First-principles data

r2SCAN+rVV10 run on MgAl₂O₄(110) on tetragonal BaTiO₃(110) finished: work of separation = 2.73 J/m², shortest distance across = 1.83 Å, interface dipole = 0.524 eV
r2SCAN+rVV10 run on Cu₃Al(001) on SrTiO₃(110) (remark: this method failed a lab check: work of separation) finished: work of separation = 1.11 J/m²
r2SCAN+rVV10 run on Pnma PtSi(011) on Pnma TaVO5(100) (remark: this method failed a lab check: work of separation) finished: work of separation = 0.936 J/m²
r2SCAN+rVV10 run on Na₂Te(110) on SrO(100), fit 2 finished: work of separation = 0.379 J/m², shortest distance across = 2.57 Å, interface dipole = 1.05 eV
r2SCAN+rVV10 run on Pnma HfSi(001) on P4/mmm NbIr(100) finished: work of separation = 4.22 J/m², shortest distance across = 2.27 Å, contact potential = -0.701 eV
r2SCAN+rVV10 run on LiI(100) on Cu₂CdGeSe₄(001) finished: work of separation = 0.396 J/m², shortest distance across = 2.77 Å, interface dipole = -0.369 eV
r2SCAN+rVV10 run on Fm-3m Al(100) on Fm-3m LuS(100) finished: work of separation = 1.51 J/m², shortest distance across = 2.95 Å, contact potential = 1.99 eV
r2SCAN+rVV10 run on Sc₂O₂S(0001) on SnSe₂(0001) finished: work of separation = 0.266 J/m², shortest distance across = 3.11 Å, interface dipole = -0.131 eV
r2SCAN+rVV10 run on Ag(111) on Sm₂O₂Se(011̄1) (remark: this method failed a lab check: work of separation) finished: work of separation = 0.849 J/m²
r2SCAN+rVV10 run on Ni(111)/fluorite-structured CaF₂(111) stack (remark: this method failed a lab check: a work of adhesion's change between two substrates) finished: work of separation = 0.530 J/m², work of adhesion (at most twice the metal's surface energy) = 0.532 J/m², contact angle = 142 degrees
r2SCAN+rVV10 run on PrOCl(001) on CuInSe₂(110) finished: work of separation = 0.317 J/m², shortest distance across = 2.81 Å, interface dipole = -0.155 eV
r2SCAN+rVV10 run on In(001) on Ir(100), fit 4 finished: work of separation = 3.82 J/m², shortest distance across = 2.69 Å, contact potential = -1.63 eV